Computed values

[PBE] Ga3PAsSb (P3m1), (11-20) surface plane, film thickness 4.1 Å: electron affinity = 3.52 eV
[vdW-DF-C09] ordered Sc0.5Al0.5N (P3m1), (11-20) surface plane, film thickness 10.0 Å: electron affinity = 1.90 eV
[r2SCAN+D3(BJ)] ZrSSe (P3m1), 2D form, 1 ML (remark: doubtful): electron affinity = 5.09 eV
[LDA] InAl2As2Sb (Imm2), (100) surface plane, film thickness 8.4 Å: electron affinity = 4.11 eV